Simulation summary

Compound & Symmetry & Functional & Result & measured \\
\hline
AgIBr4 & C2/c & r2SCAN+rVV10 & hole effective mass at 6° from the normal to the ab plane 4.7 m_e; m$_h$ at 6° to [100] 5.3 m_e; hole effective mass along b 7.6 m_e & - \\
Zr$_2$PdH$_2$ & I4/mmm & DFT (r2SCAN) & second-order elastic constant C$_{11}$ 156 GPa; second-order elastic constant C$_{12}$ 117 GPa; second-order elastic constant C$_{13}$ 135 GPa; second-order elastic constant C$_{33}$ 198 GPa; second-order elastic constant C$_{44}$ 54.4 GPa; second-order elastic constant C$_{66}$ 16.0 GPa & - \\
Fe$_4$Pd$_3$Pt$_2$ & C2/m & DFT (r2SCAN) & average QTAIM atomic volume of Fe 10.6 Å³; average QTAIM atomic volume of Pd 15.5 Å³; average QTAIM atomic volume of Pt 18.3 Å³ & - \\
Ti$_2$Pt$_2$Zn & P4/mbm & DFT (r2SCAN) & average QTAIM charge of Ti 1.56 e; average QTAIM charge of Pt -1.59 e; average QTAIM charge of Zn 0.07 e & - \\
CdMn$_5$Br$_{12}$ & C2/m & r2SCAN+U+rVV10 & energy above the convex hull 1 meV/atom; crystal density 4.56 g/cm³ & - \\
Sc2RuCu & P4/mmm & DFT (r2SCAN) & Im ε$_{inter}$ at ħω = 0.5 eV 39; Im ε$_{inter}$ at ħω = 0.75 eV 27; Im ε$_{inter}$ at ħω = 1 eV 15; Im ε$_{inter}$ at ħω = 1.25 eV 17; Im ε$_{inter}$ at ħω = 1.5 eV 18; Im ε$_{inter}$ at ħω = 2 eV 16 & - \\
La$_5$Si$_3$C & P6$_3$/mcm & DFT (r2SCAN) & average QTAIM atomic volume of La 24.0 Å³; average QTAIM atomic volume of Si 35.1 Å³; average QTAIM atomic volume of C 18.5 Å³ & - \\
WFe$_2$Ni & P4/mmm & DFT (r2SCAN) & ΔH$_f$ 0.20 eV per atom & - \\
CsSi(P$_2$O$_7$)F & P2$_1$ & hybrid DFT (HSE06) & calculated minimum vertical gap between the valence and conduction bands 7.27 eV; calculated band gap including spin-orbit coupling 7.27 eV & - \\
Na$_3$Ca$_3$ReO$_8$ & R$\bar{3}$m & DFT (r2SCAN) & calculated minimum direct band gap with spin-orbit coupling 1.69 eV & - \\
NiIrCuGa & F$\bar{4}$3m & DFT (r2SCAN) & calculated band gap including spin-orbit coupling 0.00 eV & - \\
Mg$_3$Sb$_2$ & R$\bar{3}$c & hybrid DFT (HSE06) & calculated minimum vertical gap between the valence and conduction bands 0.38 eV; calculated band gap including spin-orbit coupling 0.27 eV; calculated minimum direct band gap with spin-orbit coupling 0.27 eV & Mg3Sb2 (hexagonal, P-3m1): band gap = 0.82 eV \\
CsNO$_3$ & Pmmn & DFT (r2SCAN) & average QTAIM atomic volume of Cs 34.4 Å³; average QTAIM atomic volume of N 5.9 Å³; average QTAIM atomic volume of O 15.8 Å³ & - \\
RbV$_5$S$_8$ & Cm & DFT (r2SCAN) & 300 K effective density of valence-band states N$_V$ 3.2e+19 cm^-3; energy separation to the next valence band of the same spin 0.34 eV; E$_{VBM}$ − E$_{VBM}$(opposite spin) 0.13 eV & - \\
CeAg2Cl8 & C2/c & r2SCAN+rVV10 & average QTAIM charge of Ag 0.63 e; average QTAIM charge of Ce 2.20 e; average QTAIM charge of Cl -0.43 e & - \\
CaLa$_2$Mg$_2$ & Cmcm & DFT (r2SCAN) & distance between the nearest calcium and magnesium atoms 3.42 Å; distance between the nearest lanthanum and magnesium atoms 3.42 Å & - \\